{"formula": "HfMo₄O₁₆Zr", "sg": "Pm, no. 6", "xc": "PBEsol", "hole eff. mass (directional harmonic avg.) [m_e]": 2.800, "mixing energy relative to ZrMo₂O₈ and HfMo₂O₈ in the Pmn21 structure [meV atom⁻¹]": 0.006}
{"formula": "Na5LiO6", "sg": "R32", "xc": "r²SCAN", "hole eff. mass (directional harmonic avg.) [m_e]": 2.890}